First-principles data

Compound & Space group & System & Method & Theoretical electronic band gap [eV] \\
\hline
InGaNSb & P3m1 & at 6 GPa & HSE06 & 0.00 \\
Pb3Hg2SSe4 & R3m & - & HSE06 & 0.64 \\
C2H4O2SSe & Pc & -3% axial strain in the [010] direction & rev-vdW-DF2 & 3.10 \\
C10H10AgN2S8 & P-1 & - & optB88-vdW & 0.00 \\
LiHf2Cl6 & P-31m & at 2 GPa & AM05 & 0.00 \\
C6H8N2O2 & P2_1/c & (010) biaxial strain, ε = +2% & HSE06+D3 & 3.30 \\
CFN & Pmmn & - & evGW@r2SCAN & 11.36 \\
ordered AuCd0.5Zn0.5 & P4/mmm & P4/mmm symmetry prior to optimization & LDA (VWN) & 0.00 \\
Y2ScInN4 & Pmm2 & - & r2SCAN & 1.22 \\
TiZr2C2 & Immm & - & HSE12 & 0.00 \\
Nb6MnMg & Pm-3 & -2.4% uniaxial strain along [111] & HSE06 & 0.00 \\
CO2 & P4_2/mnm & - & LAK & 6.84 \\
InGa3N2As2 & R3m & at 8 GPa & HSE06 & 0.00 \\
CSe2 & R-3c & at 1 GPa & r2SCAN+D3(BJ) & 2.06 \\
Sb2STe2 & P2/m & -2% axial strain in the [010] direction & PBEsol+D3 & 0.19 \\
HfZr3STe7 & P3m1 & at 6 GPa & HSE12 & 0.00 \\
PbTiAs2O8 & C2/m & +4.5% biaxial strain in the (010) plane, other dimensions held & LC-ωPBE & 9.69 \\
TiMoRu2 & P4/mmm & -0.8% biaxial strain in the (100) plane & PBEsol & 0.00 \\
Cd3ZnS2Te2 & R3m & (0001) biaxial strain, ε = -0.5% & HSE06 & 0.93 \\
Si2C3 & Imm2 & at 2 GPa & r2SCAN-L & 0.00 \\
CuO2F & C222_1 & constrained to the AuO2F lattice & r2SCAN+D3(BJ) & 0.52 \\
TaCo2Al5 & I4/mmm & - & HSE06 & 0.00 \\
LaCu3As2 & P-3m1 & - & vdW-DF & 0.00 \\
Cu3Ta13 & Amm2 & on the lattice of Cu3Mo13 & HSE06 & 0.00 \\